DFT results

Within DFT (PBEsol), Al substituting for Si in Ge3Si (space group P-6m2) (1 in 8) is found to have a computed gap between filled and empty levels of 0.000 eV.
Within HSE06 hybrid DFT, a neutral C interstitial in 4H-SiC (space group P63mc) (72-atom cell) is found to have a computed gap between filled and empty levels of 1.177 eV, a net spin moment of the cell of 2 μB and a largest spin moment on one atom of 0.235 μB.